* cubic ZrO2 in Fm-3m: rigid-ion Morse (force field) relative total energy (P42/nmc phase taken as zero) 0.000 meV atom⁻¹